Compound, Space group, Case, Functional, Remark, CBM depth below vacuum [eV], experimental value
O4WZn(010) surface, P2/c, 11.6-Å-thick slab, HSE06@PBE, -, 3.70, -
Al2GaInO6(10-10) surface, P-3m1, 11.0-Å-thick slab, PBE, -, 4.20, -
OZn, -, "(10-10) slab, roughly 11 angstroms thick", PBEsol, -, 5.03, -
N5Sc4Y(100) surface, C2/m, 14.1-Å-thick slab, PBE, -, 3.50, -
scheelite-type MoO4Sr(001) surface, I41/a, 12.2-Å-thick slab, LDA, -, 3.70, -
tetradymite-type Sb2SeTe2, -, "2D form, 1-layer", RPBE+D3(BJ), -, 4.12, -
As2Ga4InP3(010) surface, Cm, 7.9-Å-thick slab, LDA, -, 4.30, -
SSe3Sn2, -, 2D form, PBEsol, -, 5.49, -
rhombohedral MoS2, -, "2D form, 2L", PBE, doubtful, 4.17, MoS2 (P63/mmc): electron affinity = 4 eV
BiSbSe2Te, R3m, "2D form, 2L", LDA, -, 5.08, -
IMgScSe2(100) surface, I-4m2, 4.3-Å-thick slab, rev-vdW-DF2, -, 3.62, -
matlockite ClFPb(100) surface, P4/nmm, 8.0-Å-thick slab, LDA, -, 3.19, -
Br2Cl2MnNi, C2/m, "2D form, 2L", rVV10, -, 5.70, -
ilmenite CdTiO3, R-3, "(10-11) surface, 4.3 Å film", r²SCAN, -, 3.33, -
Sb2Se2SnTe2, R3m, "2D form, 1-layer", vdW-DF-cx, doubtful, 4.35, -
rocksalt NSc(001) surface, -, 13.5-Å-thick slab, PBE, -, 3.56, -